* ordered Sc3.5In1.5N [I4/mmm]: DFT (r2SCAN) density 4.89 g/cm³, energy above competing phases 62 meV/atom, cohesive energy 4.84 eV/atom, states at Fermi level 0.18 per eV per atom
* MgCu5 [R32]: DFT (r2SCAN) density 7.64 g/cm³, energy above competing phases 63 meV/atom, cohesive energy 3.53 eV/atom, states at Fermi level 0.29 per eV per atom
* K2B4O5(OH)4·H2O [P-1]: DFT (r2SCAN) density 2.14 g/cm³, energy above competing phases -1 meV/atom, cohesive energy 5.09 eV/atom
* PdHf23N12 [Pmm2], NM calculation: DFT (r2SCAN) density 13.20 g/cm³, cohesive energy 7.05 eV/atom, states at Fermi level 0.435 per eV per atom
* Ba2CaWO6 [I4/m]: DFT (r2SCAN) density 6.66 g/cm³, energy above competing phases -70 meV/atom, cohesive energy 6.18 eV/atom
* Fe2Co5Sn [Pbam]: DFT (r2SCAN) density 8.85 g/cm³, energy above competing phases 168 meV/atom, cohesive energy 4.47 eV/atom, states at Fermi level 0.66 per eV per atom
* Hf3Zr2N4 [C2/m]: DFT (r2SCAN) density 10.90 g/cm³, energy above competing phases 44 meV/atom, cohesive energy 7.24 eV/atom, states at Fermi level 0.33 per eV per atom
* ordered Mg0.2Zn0.8S [I-4]: r²SCAN+rVV10 density 3.72 g/cm³, energy above competing phases 19 meV/atom, cohesive energy 3.48 eV/atom
* Mg4NiCu [P6222]: DFT (r2SCAN) density 3.53 g/cm³, energy above competing phases -5 meV/atom, cohesive energy 2.68 eV/atom, states at Fermi level 0.38 per eV per atom
* LaSiTe3 [R-3]: r²SCAN+rVV10 density 5.06 g/cm³, energy above competing phases 98 meV/atom, cohesive energy 4.21 eV/atom
* DyP [Fm-3m]: DFT-PBEsol density 7.35 g/cm³, energy above competing phases -228 meV/atom, states at Fermi level 0.12 per eV per atom [measured: density 7.107 g/cm³ (X-ray)]
* Sc3OsO [Cmcm]: DFT (r2SCAN) density 7.07 g/cm³, energy above competing phases 35 meV/atom, cohesive energy 6.14 eV/atom, states at Fermi level 0.69 per eV per atom
* Sr2MnO4 [I4/mmm]: DFT (r2SCAN) density 5.47 g/cm³, energy above competing phases -5 meV/atom, cohesive energy 5.37 eV/atom
* Bi31OsO32Se16 [P4mm]: DFT (r2SCAN) density 9.44 g/cm³, energy above competing phases 54 meV/atom, cohesive energy 3.61 eV/atom, states at Fermi level 0.00 per eV per atom
* Hf2Ni21B6 [Fm-3m]: DFT-PBEsol density 9.62 g/cm³, states at Fermi level 0.71 per eV per atom
* Ag16Be7NiGe8S32 [C2]: r²SCANh density 4.51 g/cm³, energy above competing phases -3 meV/atom
* Fe3Co5 [Cmmm]: DFT (r2SCAN) density 8.51 g/cm³, energy above competing phases 15 meV/atom, cohesive energy 4.84 eV/atom, states at Fermi level 0.67 per eV per atom
* MoGeAs [C2/m]: DFT (r2SCAN) density 7.98 g/cm³, energy above competing phases 34 meV/atom, cohesive energy 4.31 eV/atom, states at Fermi level 0.25 per eV per atom
* La4ScN4 [I4/m]: DFT (r2SCAN) density 6.29 g/cm³, energy above competing phases 142 meV/atom, cohesive energy 5.70 eV/atom, states at Fermi level 0.39 per eV per atom
* Ca9Ge5 [P63/m]: DFT (r2SCAN) density 3.11 g/cm³, energy above competing phases 44 meV/atom, cohesive energy 3.41 eV/atom
* Fe3Co4Al [P4/mmm]: DFT (r2SCAN) density 7.83 g/cm³, energy above competing phases -2 meV/atom, cohesive energy 4.86 eV/atom, states at Fermi level 0.18 per eV per atom
* CaPd6As4 [P-6m2]: DFT (r2SCAN) density 8.74 g/cm³, energy above competing phases 31 meV/atom, cohesive energy 4.03 eV/atom, states at Fermi level 0.53 per eV per atom
* Pb4Hf3TeO13 [R3m]: DFT (r2SCAN) density 9.22 g/cm³, energy above competing phases -11 meV/atom, cohesive energy 5.68 eV/atom
* NiCoCr4S8 [F-43m]: DFT (r2SCAN) density 4.00 g/cm³, energy above competing phases 2 meV/atom, cohesive energy 4.27 eV/atom